Computed values

Task: estimate the PBEsol ΔSCF on r2SCAN+rVV10 geometries result for a surface Hf atom (bonded to 5 O and N, and to O of the adsorbate; 1.2 Å below the adsorbate-free surface's top heavy atom; one of 2 alike) beside reacted acetylacetone (enol) (split into C5H7O2 (on Hf) and H (on N)) on amine-functionalized monoclinic HfO2(001) bearing 3.8 bridging NH2 and 3.8 bridging OH groups per square nanometer (adsorbate coverage of 0.95 per nm²) (remark: its lab check passed, but had no case like this; the surface is metastable, as it has a lower form; its calibration, in a metal, may not carry over; other products may be lower; less sure for a transition metal in a compound).
Answer: Hf 4f7/2 core ionization energy (relative to the vacuum level of the surface with no adsorbate, calibrated using one experimental peak) 20.32 eV